Computed values

Task: estimate the DFT (r2SCAN) result for tetragonal NbRh (P4/mmm).
Answer: shear modulus 81 GPa and Young's modulus 218 GPa

Task: estimate the DFT (r2SCAN) result for tetragonal LiMgBN2 (I-4m2).
Answer: shear modulus 26 GPa and Young's modulus 70 GPa

Task: estimate the r²SCAN+rVV10 result for tetragonal Li2Sr2Nb3O10 (I4/mmm).
Answer: shear modulus 80 GPa and Young's modulus 198 GPa

Task: estimate the DFT (r2SCAN) result for LaAsO4 (I41/a).
Answer: shear modulus 52 GPa and Young's modulus 138 GPa

Q: What does DFT (PBEsol) give for Mg3BN3 (P63/mmc)?
A: The shear modulus is 36 GPa and the Young's modulus is 98 GPa.

Q: What does DFT (r2SCAN) give for matlockite-type calcium fluorochloride?
A: The shear modulus is 30 GPa and the Young's modulus is 75 GPa.

Task: estimate the DFT (r2SCAN) result for cubic Ga3AlP4 (P-43m).
Answer: shear modulus 56 GPa and Young's modulus 139 GPa

Task: estimate the r²SCAN+rVV10 result for rhombohedral CuSn2Sb3 (R3m).
Answer: shear modulus 15 GPa and Young's modulus 43 GPa

Q: What does DFT (r2SCAN) give for monoclinic Sc2O2(SeO3) (P2_1/c)?
A: The shear modulus is 53 GPa and the Young's modulus is 133 GPa.

Q: What does DFT (r2SCAN) give for trigonal BaCa2O3 (P-3m1)?
A: The shear modulus is 58 GPa and the Young's modulus is 146 GPa.

Q: What does DFT (r2SCAN) give for hexagonal Mn10Si3Sb3 (P-62m)?
A: The shear modulus is 34 GPa and the Young's modulus is 92 GPa.

Task: estimate the DFT (r2SCAN) result for Mo4Cr5 (I4/mmm).
Answer: shear modulus 114 GPa and Young's modulus 278 GPa

Q: What does r²SCAN+rVV10 give for Na2Mo3Te3O16 (C2)?
A: The shear modulus is 25 GPa and the Young's modulus is 64 GPa.

Task: estimate the DFT (r2SCAN) result for ThCr2Si2-type SrCo2Si2 (I4/mmm).
Answer: shear modulus 68 GPa and Young's modulus 160 GPa

Q: What does DFT (r2SCAN) give for orthorhombic Pd2ZnSi (Cmcm)?
A: The shear modulus is 46 GPa and the Young's modulus is 124 GPa.

Task: estimate the r²SCAN+rVV10 result for orthorhombic Lu3GeSe2 (Immm).
Answer: shear modulus 58 GPa and Young's modulus 141 GPa

Task: estimate the DFT (r2SCAN) result for tetragonal Ba24CrSn7O40 (I-4).
Answer: shear modulus 30 GPa and Young's modulus 73 GPa

Task: estimate the DFT (r2SCAN) result for monoclinic Pr2Ni5B4 (C2/m).
Answer: shear modulus 74 GPa and Young's modulus 191 GPa

Q: What does DFT (r2SCAN) give for orthorhombic Ca4AuZn3 (Pmm2)?
A: The shear modulus is 17 GPa and the Young's modulus is 44 GPa.

Q: What does DFT (r2SCAN) give for double perovskite Ba2LuNbO6?
A: The shear modulus is 94 GPa and the Young's modulus is 234 GPa.

Task: estimate the r²SCAN+rVV10 result for tetragonal HfTaSi (I4/mmm).
Answer: shear modulus 74 GPa and Young's modulus 195 GPa

Q: What does r²SCAN+rVV10 give for rhombohedral LiBa2Zn16 (R3m)?
A: The shear modulus is 32 GPa and the Young's modulus is 83 GPa.

Q: What does r²SCAN+rVV10 give for cubic calcium fluoride (CaF2) (Fm-3m)?
A: The shear modulus is 45 GPa and the Young's modulus is 117 GPa.
In the lab, it shows a shear modulus of 42.4 GPa (fluorite, 298 K, isotropic average) and a Young's modulus of 98.6 GPa (polycrystal, hot-pressed).

Q: What does DFT (r2SCAN) give for cubic V6IrAs (Pm-3)?
A: The shear modulus is 109 GPa and the Young's modulus is 282 GPa.

Task: estimate the DFT (r2SCAN) result for trigonal Ti10CuSn6 (P-31m).
Answer: shear modulus 45 GPa and Young's modulus 119 GPa

Q: What does r²SCAN+rVV10 give for monoclinic Ge2Sb2Se5 (P2_1/m)?
A: The shear modulus is 23 GPa and the Young's modulus is 55 GPa.

Q: What does DFT (r2SCAN) give for monoclinic Fe3Ir8 (C2/m)?
A: The shear modulus is 158 GPa and the Young's modulus is 403 GPa.

Q: What does DFT (r2SCAN) give for hexagonal UPtGa (P-62m)?
A: The shear modulus is 51 GPa and the Young's modulus is 134 GPa.

Task: estimate the r²SCAN+rVV10 result for AgAl3As2Te2 (C2).
Answer: shear modulus 27 GPa and Young's modulus 71 GPa

Q: What does r²SCAN+rVV10 give for cubic sodium hexafluoroarsenate (NaAsF6) (Fm-3m)?
A: The shear modulus is 11 GPa and the Young's modulus is 30 GPa.

Q: What does DFT (r2SCAN) give for AuZn4 (I4/m)?
A: The shear modulus is 21 GPa and the Young's modulus is 59 GPa.

Task: estimate the r²SCAN+rVV10 result for monoclinic ThTe2Br2 (C2/m).
Answer: shear modulus 11 GPa and Young's modulus 28 GPa